Computed values

(100) tetragonal Zr2TiGa2 surface (P4/mbm, tetragonal), 7.0 Å film by DFT-PBEsol => γ_surf 2.25 J/m²
(11-20) rhombohedral SrNiH6 surface (R-3m, rhombohedral), 7.0 Å film by DFT-r2SCAN => γ_surf 0.68 J/m²
(11-20) trigonal TiVMo2N4 surface (P3m1, trigonal), 7.0 Å film by HSEsol+SOC (remark: doubtful: it includes the strain energy of another functional's geometry) => γ_surf 2.75 J/m²
(11-20) trigonal Ge3SeTe2 surface (P3m1, trigonal), 10.2 Å film by DFT-PBEsol => γ_surf 0.41 J/m²
(010) monoclinic Y2PtGa2 surface (C2/m, monoclinic), 8.5 Å film by DFT (LDA) (remark: doubtful: it includes the strain energy of another functional's geometry) => γ_surf 1.68 J/m²
Rb2KTcO4 (I-4), (100) surface, 12.7 Å film by SCAN+rVV10 (remark: doubtful: it includes the strain energy of another functional's geometry) => γ_surf 0.33 J/m²
Tl2CrF6 (P-3m1), (10-11) surface, 10.4 Å film by DFT-PBEsol => γ_surf 0.12 J/m²
Cd5S2Se3 (C2), (100) surface, 9.5 Å film by r2SCAN+rVV10 => γ_surf 0.85 J/m²
(100) triclinic Ta3W2Mo2 surface (P-1, triclinic), 8.1 Å film by MACE-MPA-0 (machine-learned potential) => γ_surf 3.19 J/m²
(10-10) hexagonal Mg3La3Pt2Pd surface (P-62m, hexagonal), 13.2 Å film by DFT-HSE06 (remark: doubtful: it includes the strain energy of another functional's geometry) => γ_surf 1.03 J/m²
Ca5Zn4Ge (P4/mmm), (110) surface, 10.1 Å film by BEEF-vdW (remark: doubtful: it includes the strain energy of another functional's geometry) => γ_surf 0.67 J/m²
(010) monoclinic Ag2GeS3 surface (Cc, monoclinic), 6.0 Å film by r2SCAN+D3(BJ)-ATM => γ_surf 0.50 J/m²
(010) monoclinic ScPdAu4 surface (C2/m, monoclinic), 8.6 Å film by HSE12s (remark: doubtful: it includes the strain energy of another functional's geometry) => γ_surf 1.18 J/m²
(110) tetragonal Ni4AgAl5 surface (P4/mmm, tetragonal), 6.1 Å film by HSE03 (remark: doubtful: it includes the strain energy of another functional's geometry) => γ_surf 1.52 J/m²
(010) monoclinic Cs4PtO4 surface (C2/m, monoclinic), 6.6 Å film by DFT-PBEsol => γ_surf 0.36 J/m²
(101) tetragonal PtPd2Al surface (I4/mcm, tetragonal), 6.7 Å film by r2SCAN+SOC (remark: doubtful: it includes the strain energy of another functional's geometry) => γ_surf 1.64 J/m²
(001) tetragonal PtCu surface (I41/amd, tetragonal), 9.5 Å film by DFT-HSE06 (remark: doubtful: it includes the strain energy of another functional's geometry) => γ_surf 1.89 J/m²
(100) tetragonal TaNb5W2 surface (I4/mmm, tetragonal), 6.9 Å film by DFT-r2SCAN => γ_surf 2.61 J/m²
(100) tetragonal CaFeIrP2 surface (I-4m2, tetragonal), 3.9 Å film by DFT-HSE06 (remark: doubtful: it includes the strain energy of another functional's geometry) => γ_surf 0.91 J/m²
SrZnSn2 (P21/m), (110) surface, 9.8 Å film by DFT-PBEsol (remark: doubtful: the cells may differ in a second way, such as a distortion that only some of them made, so their differences needn't come from the stated change) => γ_surf 0.60 J/m²
(100) alpha-V2O5 surface, 7.1 Å film by r2SCAN+D3(BJ) => γ_surf 0.66 J/m²
(010) orthorhombic TiSnSb surface (Fddd, orthorhombic), 12.1 Å film by DFT-r2SCAN => γ_surf 0.96 J/m²
Nb (Cccm), (001) surface, 7.2 Å film by EAM (force field) => γ_surf 1.82 J/m² [experimental value: Nb (Im-3m): mean surface energy = 2.1 J/m² (high temperature, near melting point)]
(100) orthorhombic TiMn2Ga3 surface (Cmmm, orthorhombic), 3.8 Å film by DFT-PBEsol (remark: doubtful) => γ_surf 1.56 J/m²
(100) tetragonal Hf8Sn surface (I4/mmm, tetragonal), 4.7 Å film by vdW-DF-C09 (remark: doubtful: it includes the strain energy of another functional's geometry) => γ_surf 2.39 J/m²
(010) orthorhombic MgTe2 surface (Pnnm, orthorhombic), 17.6 Å film by DFT (LDA) (remark: doubtful: it includes the strain energy of another functional's geometry) => γ_surf 0.42 J/m²
(100) tetragonal SrMgAu5 surface (I-4m2, tetragonal), 3.6 Å film by DFT-HSE06 (remark: doubtful: it includes the strain energy of another functional's geometry) => γ_surf 0.93 J/m²
(100) tetragonal Rb2CuAuCl6 surface (I4/mmm, tetragonal), 3.5 Å film by r2SCAN+D3(BJ) => γ_surf 0.26 J/m²
(110) tetragonal NiAu2 surface (I4/mmm, tetragonal), 4.0 Å film by DFT-HSE06 (remark: doubtful: it includes the strain energy of another functional's geometry) => γ_surf 0.66 J/m²
(100) tetragonal BaMg2Si2 surface (I4/mmm, tetragonal), 6.9 Å film by vdW-DF-cx (remark: doubtful: it includes the strain energy of another functional's geometry) => γ_surf 1.19 J/m²
(101) tetragonal Ta4GeSi surface (P4/mcc, tetragonal), 5.9 Å film by r2SCAN+SOC (remark: doubtful: it includes the strain energy of another functional's geometry) => γ_surf 2.58 J/m²
In2GaTe2Se (Imm2), (100) surface, 6.3 Å film by DFT-r2SCAN => γ_surf 0.36 J/m²